Calculated properties

[r2SCAN, from the elastic constants] ZrO2 [Pca21]: v_L (polycrystal) = 7.62 km/s, v_t (polycrystal) = 4.22 km/s, Debye temperature (T_D) derived from the elastic tensor = 620 K; vs experiment: ZrO2 (phase not stated): longitudinal speed of sound 7020 m/s, or 7.02 km/s (ceramic, sample density 5.70 g/cm3), transverse speed of sound 3660 m/s, or 3.66 km/s (ceramic, sample density 5.70 g/cm3)
[r2SCAN, from the elastic constants] MgBe2V2O8 [P-3]: v_L (polycrystal) = 7.85 km/s, v_t (polycrystal) = 4.28 km/s, Debye temperature (T_D) derived from the elastic tensor = 633 K
[r2SCAN+rVV10, from the elastic constants] PdPt2S6 [P3m1]: v_L (polycrystal) = 3.63 km/s, v_t (polycrystal) = 2.10 km/s, Debye temperature (T_D) derived from the elastic tensor = 232 K
[r2SCAN, from the elastic constants] ZnIn2SnN4 [I-42m]: v_L (polycrystal) = 5.79 km/s, v_t (polycrystal) = 3.00 km/s, Debye temperature (T_D) derived from the elastic tensor = 403 K